DFT results

## CaClI (C2/m), uniaxially strained by +1.5% along [001]
HSE06+D3 results
average volume per atom: 36 Å^3/atom

## yttrium indium sulfide YInS$_3$ (Pnma)
PBEsol results
remark: doubtful
m$_e$*: 0.63 m_e

## intermetallic LuIn$_2$Al (P4/mmm)
PET-OMAD-S (machine-learned potential) results
C$_{44}$: 39.45 GPa
ν$_H$: 0.318
longitudinal sound speed in the polycrystalline material: 3.674 km s⁻¹
transverse elastic wave velocity in the polycrystal: 1.897 km s⁻¹
θ$_D$^el: 227.2 K

## GeSnS$_2$Se$_2$ (Cm)
LDA results
directionally averaged hole effective mass (harmonic mean): 0.500 m_e